DFT results

| formula | space group | system | theory | result |
|---|---|---|---|---|
| ZrCoSi | Pnma | - | DFT-r2SCAN | longest distance from Co to its first shell of neighbours 2.495 Å |
| Co6GaAl5 | Cmmm | - | DFT-r2SCAN | longest distance from Co to its first shell of neighbours 2.458 Å |
| ScTaCoSi2 | C2/m | under 8 GPa pressure | DFT-r2SCAN | longest distance from Co to its first shell of neighbours 2.273 Å; change in volume -4.044 % |
| Sc3Zr2Co2 | C2/m | under 8 GPa pressure | DFT-r2SCAN | longest distance from Co to its first shell of neighbours 2.684 Å; change in volume -7.894 % |
| Cr4CoNiB4 | Pmmm | (100) in-plane biaxial strain of +2% | DFT-r2SCAN | longest distance from Co to its first shell of neighbours 1.998 Å; strain normal to the (100) plane -1.739 % |
| Ni2Co7 | Immm | (100) in-plane biaxial strain of +1% | DFT-PBEsol | longest distance from Co to its first shell of neighbours 2.496 Å; strain normal to the (100) plane -0.605 % |
| CoIn2 | Fddd | uniaxial strain ∥ [001]: -0.75% | DFT-r2SCAN | longest distance from Co to its first shell of neighbours 2.754 Å; mean transverse strain 0.168 % |
| Ru3Co2Rh3 | Pmm2 | - | DFT-r2SCAN | longest distance from Co to its first shell of neighbours 2.698 Å |